DFT results

At the HSE06+D3 level, a sheet of SnPtS2Se2 (Cm) (1 layer) shows a cleavage energy of 0.25 J/m².